Calculated properties

LAK on r²SCAN geometries predicts that a Zn atom (bonded to 4 O; 3.58 Å from the defect) at an O vacancy holding two H (charge +2; as one H on metal and a hydroxyl; the missing O was bonded to 2 In and 2 Zn; nearest metals Zn at 1.9 Å, Zn at 1.9 Å, In at 2.6 Å, In at 2.9 Å and Zn at 3.3 Å) in amorphous In-Zn-O with In:Zn = 1:5 (remark: such values missed their lab check; a learned potential made the glass) has a ⁶⁷Zn quadrupolar coupling constant C_Q of 31.1 MHz.

LAK on r²SCAN geometries gives a Zn atom (bonded to 4 O at 1.96 to 2.04 Å) (the lower in coupling of 2 such) in amorphous Ga-Zn-O with Ga:Zn = 1:5 (defect-free, quenched sample 5) (remark: such values missed their lab check; a learned potential made the glass) a ⁶⁷Zn quadrupolar coupling constant C_Q of 25.8 MHz.

r²SCAN gives a Zn atom (bonded to 4 O; 3.42 Å from the defect) at an O vacancy (charge +2; the missing O was bonded to 4 Zn; nearest metals Zn at 2.0 Å, Zn at 2.4 Å, Zn at 2.8 Å, Zn at 2.8 Å and Zn at 3.1 Å) in amorphous In-Zn oxide (In:Zn = 1:2) (remark: such values missed their lab check; a learned potential made the glass; includes a lasting rearrangement of the glass) a ⁶⁷Zn quadrupolar coupling constant C_Q of 17.4 MHz and an asymmetry parameter of the nuclear quadrupole interaction of 0.55.

HSE06 on r²SCAN geometries predicts that a Zn atom (bonded to 4 O; 2.87 Å from the defect) at interstitial H (charge +1; as a hydroxyl; nearest metals Ga at 2.4 Å, Zn at 2.4 Å, Zn at 2.5 Å, Zn at 2.9 Å and Zn at 3.0 Å) in amorphous Ga-Zn oxide (Ga:Zn = 1:2) (remark: such values missed their lab check; a learned potential made the glass; includes a lasting rearrangement of the glass) has a ⁶⁷Zn quadrupolar coupling constant C_Q of 17.2 MHz.

r²SCAN gives a Zn atom (bonded to 5 O; 3.69 Å from the defect) at an O vacancy (charge 0; the missing O was bonded to 1 Ga and 3 Zn; nearest metals Zn at 1.2 Å, Ga at 1.9 Å, Zn at 2.3 Å, Zn at 2.6 Å and Zn at 3.6 Å) in amorphous In-Ga-Zn oxide (In:Ga:Zn = 2:1:2) (remark: such values missed their lab check; a learned potential made the glass) a ⁶⁷Zn quadrupolar coupling constant C_Q of 4.0 MHz and an asymmetry parameter of the nuclear quadrupole interaction of 0.30.

HSE06 on r²SCAN geometries gives a Zn atom (bonded to 4 O; 2.81 Å from the defect) at an O vacancy (charge +2; the missing O was bonded to 1 Ga and 3 Zn; nearest metals Zn at 1.7 Å, Ga at 2.3 Å, Ga at 2.6 Å, Zn at 2.8 Å and Zn at 2.8 Å) in amorphous In-Ga-Zn oxide (In:Ga:Zn = 1:3:6) (remark: such values missed their lab check; a learned potential made the glass; includes a lasting rearrangement of the glass; the sign means little, as η is near 1) a ⁶⁷Zn quadrupolar coupling constant C_Q of -28.3 MHz.

r²SCAN gives a Zn atom (bonded to 3 O and 1 H; to 4 O without the defect; 1.96 Å from the defect) at an O vacancy holding one H (charge -1; as H on metal; the missing O was bonded to 1 In, 1 Ga and 1 Zn; nearest metals Ga at 1.8 Å, Zn at 2.1 Å, In at 2.6 Å, Zn at 3.0 Å and Ga at 3.2 Å) in non-crystalline In–Ga–Zn oxide with [In]:[Ga]:[Zn] = 1:2:1 (remark: such values missed their lab check; a learned potential made the glass; it may ionize in a larger cell; metals trap two of the electrons, and in HSE06 such forms are almost never as stable as charge +1) a ⁶⁷Zn quadrupolar coupling constant C_Q of 33.3 MHz and an asymmetry parameter of the nuclear quadrupole interaction of 0.89.

LAK on r²SCAN geometries predicts that a Zn atom (bonded to 5 O; to 4 O without the defect; 2.56 Å from the defect) at interstitial H (charge -1; as a hydroxyl; nearest metals Zn at 2.6 Å, In at 2.9 Å, In at 2.9 Å, Ga at 3.0 Å and In at 3.1 Å) in amorphous In-Ga-Zn oxide (In:Ga:Zn = 3:1:1) (remark: such values missed their lab check; a learned potential made the glass; it may ionize in a larger cell; metals trap two of the electrons, and in HSE06 such forms are almost never as stable as charge +1) has a ⁶⁷Zn quadrupolar coupling constant C_Q of -10.4 MHz.